Computed values

rutile (titanium(IV) oxide), Ni on the Ti site (Ni_Ti), total spin moment of 2 μB in the +2 charge state and 1 μB in the +1 charge state | DD-r²SCAN (remark: the same atoms are lower as another defect; the spin is unsure; one charge is never the lowest (negative U); depends on the cell's size; such values missed their lab check) | effective phonon energy (charge +2, along the +2/+1 configuration coordinate) 28 meV | relaxation energy (charge +1, from the geometry of charge +2) 1.06 eV | Huang Rhys factor (charge +1, from the geometry of charge +2) 30 | effective phonon energy (charge +1, along the +2/+1 configuration coordinate) 30 meV | emission width at 0 K (electron capture at charge +2) 0.48 eV
monoclinic hafnium(IV) oxide (space group #14), complex formed by Mg on the Hf site and a H interstitial (Mg_Hf–H_i), total spin moment of 1 μB in the 0 charge state and 0 μB in the -1 charge state | HISS (remark: one charge is never the lowest (negative U); such values missed their lab check) | effective phonon energy (charge 0, along the 0/-1 configuration coordinate) 28 meV | relaxation energy (charge -1, from the geometry of charge 0) 1.73 eV | Huang Rhys factor (charge -1, from the geometry of charge 0) 50 | effective phonon energy (charge -1, along the 0/-1 configuration coordinate) 31 meV | emission width at 0 K (electron capture at charge 0) 0.60 eV